NaC<sub>6</sub> (space group P6/mmm) by DFT (r2SCAN) → net magnetic moment 0.00 μB per atom
zirconium diselenide (ZrSe<sub>2</sub>) (space group P6<sub>3</sub>/mmc) by hybrid DFT (HSE06) → net magnetic moment 0.00 μB per atom
SrZrN<sub>2</sub> (space group P4/nmm) by DFT (r2SCAN) → net magnetic moment 0.00 μB per atom
NaLiCa2Mn2V4(PO4)6 (space group C2/m) by r2SCAN+U → net magnetic moment 0.00 μB per atom
Hf<sub>3</sub>Cu<sub>2</sub>Sn (space group P4/nmm) by DFT (r2SCAN) → net magnetic moment 0.00 μB per atom
Mg8Bi7 (space group P-3m1) by r2SCAN+rVV10 → net magnetic moment 0.00 μB per atom
ZnI2 (space group P3m1) by r2SCAN+rVV10 → net magnetic moment 0.00 μB per atom
barium pyroborate (Ba<sub>2</sub>B<sub>2</sub>O<sub>5</sub>) (space group Pbcn) by DFT (r2SCAN) → net magnetic moment 0.00 μB per atom
Hf<sub>9</sub>W<sub>4</sub>Se (space group P6<sub>3</sub>/mmc) by DFT (r2SCAN) → net magnetic moment 0.00 μB per atom
Mn<sub>3</sub>Nb<sub>8</sub>O<sub>16</sub> (space group Pmna) by r2SCAN+U (remark: the magnetic order is undecided) → net magnetic moment 0.53 μB per atom
ordered Ba<sub>0.5</sub>Sr<sub>0.5</sub>LaMgAsO<sub>6</sub> (space group P4<sub>2</sub>/nnm) by DFT (r2SCAN) → net magnetic moment 0.00 μB per atom
Na<sub>2</sub>CdGeO<sub>4</sub> (space group I-42m) by DFT (r2SCAN) → net magnetic moment 0.00 μB per atom
Sb<sub>3</sub>TeBr<sub>7</sub> (space group P3m1) by vdW-DF3-opt2 → net magnetic moment 0.00 μB per atom
KHf<sub>3</sub>TiN<sub>5</sub> (space group R3m) by DFT (r2SCAN) → net magnetic moment 0.00 μB per atom
La<sub>3</sub>Ni<sub>2</sub>B<sub>2</sub>N<sub>3</sub> (space group I4/mmm) by r2SCAN+rVV10 → net magnetic moment 0.00 μB per atom
HfVGe (space group I4/mmm) by DFT (r2SCAN) → net magnetic moment 0.00 μB per atom